{"formula": "In2Au4BiSb", "sg": "Amm2, no. 38", "case": "+0.8% uniaxial strain along [010]", "xc": "r²SCAN", "average DOS within approximately ±0.4 eV of the Fermi level [states/eV per atom]": 0.374, "uniaxial stress (tension positive) [GPa]": 0.146}
{"formula": "YNi2B2", "sg": "Fddd", "xc": "r²SCAN", "volume [Å3/atom]": 12.2}